Simulation summary

Sr adatom on a free-standing 1T-SnS$_{2}$ monolayer with a nearest-neighbour S divacancy across the layer, one vacancy in the top and one in the bottom face (where it lands, in a periodic sheet of 46 atoms) was studied in HSE06+rVV10 on r2SCAN+rVV10 geometries, where its HOMO energy relative to the vacuum level on the atom's side equals -4.85 eV and its absolute LUMO level on the vacuum scale, atom side equals -3.44 eV.

Within transition-state theory on r2SCAN+rVV10, the reaction Ru(PhEt)(Et-chd) → Ru(PhEt)* + Et-chd* (Ru(PhEt)(Et-chd) = (1-ethyl-1,4-cyclohexadiene)(ethylbenzene)ruthenium) at a full inhibitor layer of aniline (bound by aniline → C6H6N* + ½ H2; 1.9 per nm²), less one molecule per cell, on clean Ru(0001) (1.57 nm² cell, gas at 10 Pa) (remark: not checked against measurements; from a constrained structure, not a true saddle; with estimated vibrations) is found to have an Arrhenius activation energy of the surface reaction starting from the adsorbed state at 250 °C of 1.92 eV, a log10(ν / s⁻¹) of the reaction out of the adsorbed state at 250 °C of 13.1, a log10(k/s⁻¹) from the adsorbed state at 250 °C of -5.4, a common logarithm of the rate coefficient for the reverse process (per second) at 250 °C of -0.7 and a log10 of the forward rate per site in s⁻¹ at 250 °C, ignoring the reverse reaction of -5.4.

HI/hydroxylated anatase TiO$_{2}$(001), terminal OH density 4.7 nm⁻² (coverage 0.78 per nm², reacted: split into I (on Ti) and H (on O), 1 I-H bond opened) was studied in HSE06-D3//r2SCAN+rVV10 (remark: not checked against measurements; the real surface's reconstruction is left out; other products may be lower), where its reactive adsorption energy from the gas (negative if exothermic) equals -0.93 eV.

Within transition-state theory on HSE06-D3(BJ)//r2SCAN+rVV10, the reaction [C4H12NSi]* + Ru(PhEt)(Et-chd) → [C4H12NSi]Ru(PhEt)* + Et-chd (Ru(PhEt)(Et-chd) = (1-ethyl-1,4-cyclohexadiene)(ethylbenzene)ruthenium) at a full inhibitor layer of bis(dimethylamino)dimethylsilane (bound by SiMe2(NMe2)2 + H* → SiC4H12N* + C2H7N; 2.1 per nm²) on non-crystalline SiO$_{2}$ with 4.1 surface OH groups per square nanometer (1.45 nm² cell, gas at 10 Pa) (remark: not checked against measurements; a spectator ligand has slipped on or left its metal; from a constrained structure, not a true saddle; one patch of a glass that a learned potential made; the separated products may be too high; the slab has a lower form; the true top may be higher; with estimated vibrations) is found to have a log10(r$_{net}$ / s⁻¹) per site at 150 °C, competing reactions neglected of -35.9, a log10(r$_{net}$ / s⁻¹) per site at 250 °C, competing reactions neglected of -29.4 and a log10(r$_{net}$ / s⁻¹) per site at 350 °C, competing reactions neglected of -25.1.

The reaction Al* + 3 F* + 3 Hacac(g) → Al vacancy + Al(acac)3(g) + 3 HF(g) at a top Al atom (originally bonded to 4 F and 2 O) on amorphous-state AlOF (in a rebuilt form of the surface, 1.39 nm² cell) was studied in rev-vdW-DF2//r2SCAN+rVV10 (remark: r2SCAN+rVV10 missed its lab check on which materials etch; one site of one small amorphous model), where its overall reaction energy, normalized per atom removed equals 3.77 eV.

Within r2SCAN ΔSCF on r2SCAN+rVV10 geometries, an F atom (bonded to Ta of the surface; F-surface Ta 1.91 Å; one of 2 alike) of reacted NF3 (split into N (on Ta) and 3 × F (on Ta)) on adsorbate-free cubic-phase TaN(100) with structural distortion (coverage 0.65 per nm²) (remark: its lab check passed, but had no case like this; the thin slab distorts; the surface is metastable, as it has a lower form; the slab is probably too thin, so it may be 0.4 eV off; other products may be lower) is found to have a F 1s core-electron binding energy (CEBE) from E$_{F}$ on a scale anchored to one measured line of 684.14 eV.

C on N's site next to interstitial H in wurtzite AlN (space group P63mc) (charge +1, spin 1/2, about Cs symmetry, nucleus: Al with 3 N at 1.87 to 1.88 Å and 1 C at 2.00 Å, 2.0 Å from the atom with the most spin) was studied in HSE06 (remark: the isotropic part lacks core polarization), where its principal ²⁷Al hyperfine coupling of smallest magnitude equals -20.4 MHz, its intermediate-magnitude principal value of the ²⁷Al hyperfine tensor equals -20.5 MHz and its largest-magnitude principal component of A(²⁷Al) equals -21.1 MHz.

the gas-phase dissociation GaEtCl2 → GaEtCl + Cl was studied in r2SCAN-D4//ωB97X-D3(BJ) (remark: not checked against measurements), where its bond dissociation energy at 0 K equals 4.32 eV.

the aqueous oxidation of the Ge-H bond of GeH(GeH3)2-H (a cluster model of germanium) by H2O2 with H3O⁺ (3 further explicit waters, etchant at 1 mol/L, its parts already together, one-step oxidation) was studied in PBE0-D3(BJ)/SMD//B3LYP-D4 (remark: this method missed its lab check; the change with temperature is unreliable; ωB97M-V's barriers for Ge and SiGe are far above those from measured etch rates), where its log10(k$_{Eyring}$/s⁻¹) per bond at 80 °C with 1 mol/L pre-associated etchant equals -3.2.

fcc Cu(100) capped with a thin melt-quenched TaN layer (layer of 45 atoms per nm², mean of 2 samples, 102 Å² surface cell) was studied in PBEsol + Boltzmann transport (remark: the same calculation in r2SCAN missed its lab check; a learned potential made the layer), where its diffuse scattering fraction 1 - p (0 for specular scattering) equals 1.017 and its surface-scattering contribution to the resistivity–thickness product per surface, thick-film limit equals 11.67 μΩ cm nm.

the molecular O$_{2}$ interstitial defect in a-InGaZnO$_{4}$ cooled at a rate of 3 K ps⁻¹ (at a site beside a void where it rests at charge 0 as a triplet O2 molecule, with O bonded to no metal, and O bonded to no metal) was studied in DD-PBE0 (remark: a learned potential made the glass; not checked against measurements, and a related check on crystals missed; one site in one model), where its defect correlation energy U_eff equals -0.35 eV.

Within rev-vdW-DF2, an antiparallel bilayer of PtSe2 in AbC AcB stacking (sites lettered from the bottom, anions in capitals, doped by two symmetric gates, carriers at 300 K, atoms held fixed, steps are vacuum above minus below, each extrapolated to the plane midway between the outermost atoms) (remark: the same calculation in r2SCAN+rVV10 missed its lab check) is found to have a potential step ΔV at 3×10¹³ cm⁻² hole doping of 81.7 mV, a potential step ΔV at 1×10¹³ cm⁻² hole doping of 83.6 mV, a potential step ΔV at 0.3×10¹³ cm⁻² hole doping of 84.4 mV, a potential jump at n = p = 0 of 84.7 mV, a potential step ΔV at 0.3×10¹³ cm⁻² electron doping of 83.7 mV and a potential step ΔV at 1×10¹³ cm⁻² electron doping of 81.3 mV.

A substitutional carbon impurity at the oxygen site (CO) in beta-Ga$_{2}$O$_{3}$ (space group C2/m, monoclinic) (on the 4i site with 3 Ga neighbours at a mean 1.87 Å) was studied in r2SCAN, where its minimum C–O interatomic distance in charge state +4 equals 1.27 Å, its magnitude of the C displacement from its lattice site for defect charge +4 equals 1.60 Å, its minimum C–O interatomic distance in charge state +3 equals 1.20 Å, its magnitude of the C displacement from its lattice site for defect charge +3 equals 1.22 Å, its minimum C–O interatomic distance in charge state +2 equals 1.26 Å and its magnitude of the C displacement from its lattice site for defect charge +2 equals 1.05 Å.

Within r2SCAN+rVV10, 4H-SiC(0001), with one H on each top Si atom, after adsorbing 12.2 H per nm² (0.98 nm² cell) (remark: a rebuilt layer, which a real surface needn't reach; on the hexagonally stacked one of this polytype's two terraces; this method missed its lab check on level shifts) is found to have a highest occupied energy level in the top half of the slab with respect to vacuum of -6.16 eV and a lowest unoccupied state in the upper half of the slab, referenced to the vacuum level of -3.01 eV.

a shorted capacitor of polar (Pca21) HfO2 (001) between CoAl(110) electrodes (8 cation planes thick, CsCl-type CoAl strained to fit the film, abrupt single-domain model, polarization counted from cubic fluorite) was studied in PBEsol on r2SCAN+rVV10 geometries (remark: the same calculation in r2SCAN+rVV10 missed its lab check; the electrode is strained by up to 7.3%; includes any change in the interface's bonding), where its change in electron Schottky barrier height on polarization reversal (P away from minus toward the electrode) equals -0.82 eV.

SiHBr$_{3}$* dissociation to SiHBr$_{2}$* + Br* over the hexagonal MoSi$_{2}$(10$\bar{1}$1) surface with Si termination was studied in harmonic transition-state theory on rev-vdW-DF2 (remark: this method missed its lab check on barriers; the surface itself rearranges; the saddle is mainly another motion than the bond's breaking; further bonds break past the saddle), where its log10 of the reverse rate constant in s⁻¹ at 300 °C, per site at unit coverages equals 0.2.

a single Zn atom inserted into an organosilicate glass network (SiCOH) with a 2:3 ratio of methyl groups to Si atoms (mean over cells' lowest sites) was studied in HSE06 on r2SCAN geometries (remark: not checked against measurements; the glass is a bond-switching model), where its (2+/0) CTL above the VBM equals 2.73 eV.

the transformation of HF plus SiCl$_{3}$(OH) into HCl plus SiFCl$_{2}$(OH) under aqueous conditions (undissociated molecules at 1 mol/L in pure water, no explicit solvent) was studied in PBE0-D3(BJ)/SMD//B3LYP-D4 (remark: checked against only a few measurements; the continuum hydrates HF too weakly), where its Gibbs free energy of reaction at 25 °C equals -36.7 kJ/mol.

A substitutional molybdenum impurity at the zirconium site (MoZr) in ferroelectric orthorhombic ZrO$_{2}$ was studied in HSE06, where its minimum Mo–O interatomic distance in charge state -4 equals 2.10 Å and its magnitude of the Mo displacement from its lattice site for defect charge -4 equals 0.75 Å.

the tetragonal polymorph of ZrO$_{2}$ (P42/nmc) with 12.5% of its cations replaced by La, one cation plane normal to the polar phase's b axis being filled before the adjacent one is started, and 3.12% of its O sites left vacant to balance the charge (stress-free, Zr28La4O62 cell) was studied in PBEsol (remark: not checked against measurements; the tetragonal cell is distorted, and is tetragonal only on average), where its pseudocubic short-axis length equals 5.147 Å, its second-longest pseudocubic lattice parameter equals 5.166 Å and its largest pseudocubic lattice parameter equals 5.188 Å.

Within transition-state theory on rev-vdW-DF2//r2SCAN+rVV10, the etch step (*Ge)(*Si)SiF2 + HF(g) + H2O(g) → (*Si)SiF3 + *GeH + H2O(g) (HF breaking the Si-Ge back bond, with H2O as the proton's relay; once the site has reacted with 1 HF) on Si0.5Ge0.5(100)-(2×1), with one H on each dimer atom (at a site where one Si atom starts bonded to F at 1.60, F at 1.60, Si at 2.35, Ge at 2.38 Å, 1.22 nm² cell) (remark: r2SCAN+rVV10 missed its lab check on barriers; a lower path may exist; one random arrangement of the alloy) is found to have a lg(k/s⁻¹) at 25 °C, reactant already adsorbed of -6.0, a lg(k/s⁻¹) at 250 °C, reactant already adsorbed of 1.3 and a lg(k/s⁻¹) at 600 °C, reactant already adsorbed of 5.1.

Ta(CH$_{2}$)(CH$_{3}$)(ads) → Ta(CH$_{3}$)(ads) + CH$_{2}$(ads) on TaSi$_{2}$(10$\bar{1}$2) with Si termination was studied in optB88-vdW//rev-vdW-DF2 (remark: this method puts whole depositions too far uphill; the surface itself rearranges), where its reaction energy with each species adsorbed separately equals 0.03 eV.

Within ωB97X-D3(BJ), gaseous MoO2Cl(OiPr) (name: chloro(isopropoxo)dioxomolybdenum) is found to have a largest O–Mo–O bond angle of 110 °.

Within binary-encounter-Bethe (BEB) theory on Hartree-Fock orbitals with an ωB97M-V threshold, gaseous MoO2Cl2 (name: dichlorodioxomolybdenum) (remark: not checked against measurements; Hartree-Fock's electronic state may differ from DFT's) is found to have a σ$_{ion}$ (total, electron impact, 15 eV) of 0.544 Å², a σ$_{ion}$ (total, electron impact, 20 eV) of 2.87 Å², a σ$_{ion}$ (total, electron impact, 30 eV) of 6.63 Å², a σ$_{ion}$ (total, electron impact, 50 eV) of 10.1 Å², a σ$_{ion}$ (total, electron impact, 70 eV) of 11.1 Å² and a σ$_{ion}$ (total, electron impact, 100 eV) of 11.2 Å².

Within HSE06 on r2SCAN geometries, a Zn atom (bonded to 4 O at 1.93 to 2.11 Å) in a-In-Zn-O (cation ratio In:Zn = 1:2) (defect-free, quenched sample 2) (remark: such values missed their lab check; a learned potential made the glass) is found to have a ⁶⁷Zn quadrupole coupling C_Q (eQV_zz/h) of 16.9 MHz.

Within ωB97M-V//ωB97X-D3(BJ), the gas-phase ion-pair formation e⁻ + ZrCl3(OEt) → ZrCl3⁻ + OEt⁺ (rearranged) + e⁻ (remark: not checked against measurements; a ground state's spin is unsure) is found to have a 0 K thermochemical threshold energy of 9.80 eV.

CH$_{2}$NH on Al/Rh-terminated RhAl(110) was studied in detailed balance with unit sticking on rev-vdW-DF2 (remark: this method missed its lab check on binding energies), where its log₁₀ of the desorption rate coefficient in s⁻¹ at 200 °C equals 3.8, its log₁₀ of the desorption rate coefficient in s⁻¹ at 300 °C equals 6.2 and its log₁₀ of the desorption rate coefficient in s⁻¹ at 400 °C equals 7.9.

Within detailed balance with unit sticking on RPBE//rev-vdW-DF2, Ir(211) with adsorbed CH$_{3}$CHCH$_{2}$ (remark: the same calculation in rev-vdW-DF2 missed its lab check on binding energies) is found to have a log₁₀ of the desorption rate coefficient in s⁻¹ at 200 °C of 6.1, a log₁₀ of the desorption rate coefficient in s⁻¹ at 300 °C of 8.1 and a log₁₀ of the desorption rate coefficient in s⁻¹ at 400 °C of 9.4.

Within LAK on r2SCAN geometries, an O atom (neighbours Ga at 1.86 Å (which has 4 O), Zn at 1.96 Å (3 O), In at 2.09 Å (5 O); 2.67 Å from the defect) at an O vacancy (charge +1; the missing O was bonded to 1 In and 2 Zn; nearest metals Zn at 1.6 Å, Zn at 1.7 Å, Zn at 2.7 Å, In at 3.0 Å and In at 3.1 Å) in amorphous 1:1:4 indium-gallium-zinc oxide (remark: a learned potential made the glass; it may ionize in a larger cell; this form is never the stable one in HSE06) is found to have a spin-up minus spin-down s-electron count in the atomic PAW sphere of 0.004 electrons and an on-site p spin magnetisation within the PAW radius of 0.042 electrons.

Within RPBE on rescaled rev-vdW-DF2 geometries, tantalum replacing one host atom in the outermost plane of the palladium (111) surface (remark: the same calculation in rev-vdW-DF2 missed its lab check on pure metals) is found to have a substitutional energy of Ta at the Pd site (μ_Ta and μ_Pd from the pure solids) of -2.14 eV and an impurity segregation energy, E(this site) − E(same site type 4.5 Å deep) of 0.89 eV.

(CH$_{3}$)$_{3}$CN* on Mo(111) (1.55 nm² cell) was studied in r2SCAN+rVV10//rev-vdW-DF2 (remark: not checked against measurements; the surface itself rearranges; a forced packing, past saturation), where its integral formation energy per adsorbate at 5.2 nm⁻² coverage, vs. CH$_{4}$(g), NH$_{3}$(g) and H$_{2}$(g) equals 3.11 eV.

Within scalar-relativistic MP2, the N + Ta system (two neutral atoms in free space) (lowest electronic state found, relative to the separate atoms) (remark: not checked against measurements; lacks spin-orbit coupling, which matters here) is found to have a pair interaction energy at an interatomic distance of 0.8 Å of 130.9 eV, a pair interaction energy at an interatomic distance of 0.9 Å of 72.83 eV, a pair interaction energy at an interatomic distance of 1 Å of 39.33 eV, a pair interaction energy at an interatomic distance of 1.1 Å of 19.74 eV, a pair interaction energy at an interatomic distance of 1.2 Å of 7.917 eV and a pair interaction energy at an interatomic distance of 1.3 Å of 0.517 eV.